Computed values

C4H7O2N [P2_1, No. 4] / r²SCAN+rVV10 / B/G 3.06 / longitudinal wave speed cL 3.85 km/s / transverse elastic wave velocity vt 1.83 km/s / mean sound velocity vm 2.06 km/s / ΘD 305 K / lower limit of lattice thermal conductivity 1.0 W/m-K